| compound | symmetry | case | functional | remark | result |
|---|---|---|---|---|---|
| dimerized Si(100)-(2×1) slab with one Si–OH and one Si–H bond per dimer (all Si–OH on the same side of the row) | - | band of the bend of SiH bonded to three Si (2 modes per cell) at the reacting site after the step O-H* + O-HfCl3* → (O)2HfCl2* + HCl (earlier: HfCl4 binds at O-H and loses Cl as HCl), lateral cell size 1.2 nm² | rev-vdW-DF2 | not checked against measurements; the product may have lower forms | integrated IR absorption intensity per cell, polarised along the surface normal 0.7 km/mol |
| O vacancy with added N near the amorphous La2O3/amorphous HfO2 interface | - | distance from interface 1 into the amorphous HfO2: 0.5 Å | r2SCAN | one site in one model; a metastable level in HSE06; the same calculation in HSE06 missed its lab check | Fermi level above the amorphous La2O3 VBM at which charge states 0 and -1 have equal formation energy 0.74 eV |
| aqueous cleavage of the Si-O bond of Si(CH3)3-OH (a cluster model of a low-k organosilicate) by OH⁻ | - | 1 M etchant, 3 more waters treated explicitly, associative channel | LC-ωPBE-D3(BJ)/SMD//B3LYP-D4 | this method missed its lab check | ΔG‡(25 °C, largest rise from reactants or any earlier minimum) 84.6 kJ mol⁻¹; per-bond log10 TST rate (rate in s⁻¹) for 1 M etchant at T = 25 °C -2.0 |
| Ru(chd)(CO)3 adsorbed on Al/Ru-terminated RuAl(110) | - | chd: 1,3-cyclohexadiene | detailed balance with unit sticking on r2SCAN+rVV10//rev-vdW-DF2 | the same calculation in rev-vdW-DF2 missed its lab check on binding energies; the slab's lower magnetic state isn't used | base-10 logarithm of the desorption rate constant in s⁻¹ at 200 °C -25.6; base-10 logarithm of the desorption rate constant in s⁻¹ at 300 °C -17.6; base-10 logarithm of the desorption rate constant in s⁻¹ at 400 °C -11.9 |
| isolated slab with 6 metal-atom layers built from bulk P42/nmc Hf0.5Zr0.5O2 in the (001) orientation | - | Miller indices for a 3.6 × 3.6 × 5.2 Å cell, alternating Hf and Zr planes, 1 × (3 O → 2 N) per face per 26 Å² cell | HSE06 on r2SCAN+rVV10 geometries | not checked against measurements; the film left that phase as it relaxed, and what it became depends on the search; the bare film is only metastable | reaction energy per 3 O replaced by 2 N in the bare film, consuming NH3 and releasing H2O (negative if favorable) 4.731 eV |
| hafnium disilicide (HfSi2) | Cmcm, no. 63 | free-standing [100] nanowire (d = 0.92 nm), Hf5Si10 per period, 15 atoms in total | r2SCAN | partly reconstructed from the ideal cut; magnetic here, unlike the bulk, perhaps spuriously; its moments gain little, and may vanish with more k-points | maximum magnetic moment per atomic site 0.16 μB; lowest signed atom-resolved magnetic moment (positive along the largest moment) -0.01 μB; signed sum of atomic magnetic moments in the 15-atom cell 0.48 μB |
| α-cristobalite SiO2(101) with 4.9 single silanols per nm² | - | reaction O-ZrI3* + NH3 → O-ZrI2(NH2)* + HI (co-reactant's ligand exchange; following O-H* + ZrI4 → O-ZrI3* + HI; the grafted Zr is bonded to one O and one OH of the surface), 1.63 nm² cell | r2SCAN+rVV10 | not checked against measurements | ΔE_ads of the pre-reaction complex (negative when bound) -1.18 eV; final-state energy with the by-product desorbed, referenced to the isolated reactants 0.93 eV; net energy change from isolated reactants to isolated products at the most favorable site examined 0.73 eV; E(adsorbed products before desorption) − E(separated reactants) 0.37 eV; energy cost of releasing the product molecule from the surface into the gas phase 0.57 eV |
| rock-salt CaO with 4 Mg for Ca in 16 formula units | - | one quasi-random cell, stress-free, space group Cm, pseudocubic axes a ≤ b ≤ c, single domain at 0 K and fixed strain | LDA | the same calculation in r2SCAN+rVV10 missed its lab check | average static dielectric constant 21.5; εa(0) 16.6; b-axis static dielectric constant 16.6; static k value in the c direction 31.4 |
| monoclinic HfO2 | P21/c | S on O's site next to Ti on Hf's site, charge -2, spin 1, on the O site with 3 Hf at a mean 2.08 Å, about C1 symmetry, nucleus: Ti with 6 O at 2.16 to 2.31 Å and 1 S at 2.33 Å, part of the defect and with the most spin | DD-PBE0 on HSE06 geometries | not checked against measurements | CQ(⁴⁷Ti) -35.1 MHz |
| CuCl(110) | - | top Cu atom (originally bonded to 3 Cl) carrying 2 CO, 1.60 nm² cell | r2SCAN+rVV10 | a state may be metastable; the whole slab distorted, so it may not be the real surface | Bader net atomic charge (NAC) of Cu 0.71 e; net Bader charge of all ligands -0.22 e; outward movement of the Cu atom 1.26 Å; minimum Cu-surface bond length 2.24 Å; Nb(Cu–surface), remaining 1 |
| the gas-phase dissociative electron attachment e⁻ + SbCl3(SMe2) → SbCl2(SMe2) + Cl⁻ | - | - | PBE0-D3(BJ)//ωB97X-D3(BJ) | not checked against measurements | thermodynamic threshold (T = 0 K) -0.09 eV |
| intermediate in the aqueous cleavage of the Si-C bond of Si(OH)-CH2 at a corner of the cage Si4(CH2)6, whose other corners bear H (a cluster model of SiC) by water | - | 3 further explicit waters, in pure water, dissociative path; at this point: with the bond broken and nothing in its place | B3LYP-D4/C-PCM | - | Si–C_LG distance (LG: leaving group) 4.580 Å |